1. La₄SbTe₂S in No. 10: r2SCAN+rVV10 G-modulus 33.4 GPa, Young's modulus of elasticity 85.4 GPa, Poisson's ratio 0.28, density 6.28 g/cc, bulk modulus (K) 63.8 GPa, universal elastic anisotropy index 2.3
2. RhPd₄Pt₅ in No. 123: r²SCAN G-modulus 71.7 GPa, Young's modulus of elasticity 195 GPa, Poisson's ratio 0.36, density 16.6 g/cc, bulk modulus (K) 226 GPa, universal elastic anisotropy index 0.59
3. Ba₃Sr₃Au₄ in No. 38: r²SCAN G-modulus 11.6 GPa, Young's modulus of elasticity 30.7 GPa, Poisson's ratio 0.32, density 6.94 g/cc, bulk modulus (K) 28.7 GPa, universal elastic anisotropy index 0.33
4. Y3Fe2Si3 in Cmcm: r²SCAN G-modulus 68.6 GPa, Young's modulus of elasticity 165 GPa, Poisson's ratio 0.20, density 5.09 g/cc, bulk modulus (K) 92.1 GPa, universal elastic anisotropy index 0.34
5. KNdSiS₄ in No. 4: r2SCAN+rVV10 G-modulus 16.3 GPa, Young's modulus of elasticity 40.8 GPa, Poisson's ratio 0.25, density 3.23 g/cc, bulk modulus (K) 26.7 GPa, universal elastic anisotropy index 0.74; vs experimental value: KNdSiS4 (monoclinic): density 3.211 g/cm³ (single crystal, X-ray density)
6. Cu₂FeO₄ in No. 74: r2SCAN+U G-modulus 63.5 GPa, Young's modulus of elasticity 170 GPa, Poisson's ratio 0.34, density 5.73 g/cc, bulk modulus (K) 170 GPa, universal elastic anisotropy index 0.40
7. Tm₅Re₂O₁₂ in No. 12: r²SCAN G-modulus 87.0 GPa, Young's modulus of elasticity 226 GPa, Poisson's ratio 0.30, density 9.84 g/cc, bulk modulus (K) 190 GPa, universal elastic anisotropy index 0.49
8. Ta₃W₄ in No. 139: r²SCAN G-modulus 113 GPa, Young's modulus of elasticity 297 GPa, Poisson's ratio 0.31, density 18.2 g/cc, bulk modulus (K) 264 GPa, universal elastic anisotropy index 0.03